First-principles data

## monoclinic LaReO₄F₂ (P2₁/c, monoclinic), (011) facet
r2SCAN+rVV10 results
surface energy γ: 0.60 J/m²